When CdZnO2 (C2/m) is calculated with r²SCAN, the mean atomic volume is 11.4 Å³ per atom.
We ran HSE06 on the (11-20) surface of Zr2SbP (P63/mmc) (5.7 Å film) (remark: doubtful: it includes the strain energy of another functional's geometry) and found that its surface energy is 1.56 J m⁻².
We ran PET-OMat-S (machine-learned potential) on Hf7C2N5 (I4/mmm) and found that its single-crystal elastic constant C44 is 132.8 GPa and its ν_VRH is 0.241.
We ran r²SCAN on a neutral missing N atom (site 3 of 8) in GaAl4B3N8 (Cm) (32-site supercell) and found that its computed widest band gap in the vicinity of the Fermi level is 2.202 eV and its computed gap between the highest occupied and lowest unoccupied levels is 0.873 eV.
When a 2D sheet of InSiTe3 is calculated with sX-LDA, the computed widest band gap in the vicinity of the Fermi level is 1.201 eV and the computed gap between the highest occupied and lowest unoccupied levels is 1.201 eV.
When a Sn dopant on a Li site in ilmenite-type LiNbO3 (on 1 of 8 sublattice sites) is calculated with HLE16, the total magnetic moment per cell is 1.001 μ_B and the maximum local spin moment is 0.653 μ_B.
When SrIrSi (P4/nmm) is calculated with PBEsol, the mean atomic volume is 23.1 Å³ per atom.
We ran vdW-DF3-opt1 on Sr2PdCuAs4 (Amm2) (remark: doubtful) and found that its D(E) averaged from about 0.2 eV below to about 0.2 eV above EF is 0.385 states/eV per atom.
When WMoTe4 (Cmm2) is calculated with rev-vdW-DF2 (remark: doubtful: it includes the strain energy of another functional's geometry), the formation energy from the elements is -0.06 eV per atom.
When Ti9Zn3C2N (P-3m1) is calculated with HISS, the computed bandgap energy is 0.00 eV.
When a sheet of Sn3S3Se2Te (Cm) (1 layer) is calculated with r2SCAN+rVV10 (remark: doubtful), the ionization energy is 5.86 eV.
We ran PBEsol on ScMo2Fe9 (R-3m) and found that its cell length a is 4.663 Å and its unit cell dimension c is 22.86 Å.
We ran PBEsol on TiNbAl2 (P4/mmm) and found that its D(E) averaged from about 0.4 eV below to about 0.4 eV above EF is 0.622 states/eV per atom.
When Ir2PtNiAl4 (P4mm) is calculated with BLYP (remark: doubtful: it includes the strain energy of another functional's geometry), the formation energy from the elements is -0.84 eV per atom.
When a (100)-oriented surface of Ni8Cu3 (C2/m) (3.8 Å thick film) is calculated with r²SCAN, the D(E) averaged from about 0.2 eV below to about 0.2 eV above EF is 0.983 states/eV per atom, the spin polarization near EF is -66.60 % and the maximum local spin moment is 0.843 μ_B.
We ran PBEsol on WCo8 (I4/mmm) and found that its total magnetic moment per atom is 0.99 μB per atom.
When MgPb2I6 (C2/m) is calculated with r2SCAN+rVV10+SOC (remark: doubtful: it includes the strain energy of another functional's geometry), the formation energy from the elements is -1.09 eV per atom.
We ran r²SCAN on the (100) surface of CdHg4Se3Te2 (Imm2) (4.5 Å film) and found that its ionization energy is 5.42 eV.
We ran SevenNet-l3i5 (machine-learned potential) on HgAl3GaSb4Te (Pm) and found that its mean atomic volume is 31.3 Å³ per atom.
We ran N12 on FePd8Ni2 (C2/m) and found that its total magnetic moment per atom is 0.65 μB per atom.
When SrO2 (Cmcm) is calculated with EV93, the computed bandgap energy is 2.95 eV.
When YbLu3O4Cl4 (Pm) is calculated with HSE06+D3(BJ) (remark: 4f levels left out), the computed bandgap energy is 6.06 eV.
When MgV4S8 (F-43m) is calculated with LDA, the maximum local spin moment is 1.113 μ_B.
When MgZnO2 (I-42d) (+0.75% biaxial strain in the (001) plane) is calculated with GW (G₀W₀@r2SCAN), the computed widest band gap in the vicinity of the Fermi level is 4.074 eV and the computed gap between the highest occupied and lowest unoccupied levels is 4.074 eV. In experiments on Mg0.5Zn0.5O (alloy), the band gap is 4.5 eV (film, metastable solid solution).